First-principles data

When Mn5Si in P4/mmm is calculated with MACE-MPA-0 (machine-learned potential), the lowest optical phonon frequency at Γ (imaginary shown as negative) is 106.3 cm⁻¹. When La3Rh2AgIn3 in P-62m is calculated with PBEsol, the lowest optical phonon frequency at Γ (imaginary shown as negative) is 59.27 cm⁻¹. When Hf4AuZnC2 in P-6m2 is calculated with PET-OMAD-S (machine-learned potential), the lowest optical phonon frequency at Γ (imaginary shown as negative) is 36.37 cm⁻¹. When CrF8Sc2 in C2/m is calculated with PBEsol, the lowest optical phonon frequency at Γ (imaginary shown as negative) is 89.49 cm⁻¹.